Calculated properties

| compound | space group | system | method | remark | result |
|---|---|---|---|---|---|
| diamond cubic Si | Fd-3m | Pt on Si's site next to interstitial F, charge +1, Cs but nearly C3v symmetry | r²SCAN | further local modes may be missing | d(F–Si) at the defect (64-atom host supercell, 1 k-point) 1.623 Å; net integrated spin magnetization 0 Bohr magnetons |
| quartz (O₂Si) | P3₂21, No. 154 | F dopant on an O site next to a Si vacancy, charge state -1, C1 symmetry | RPBE at r2SCAN's lattice | - | fluorine–silicon bond distance in the defect center 1.587 Å; oxygen–oxygen bond distance in the defect centre 1.496 Å |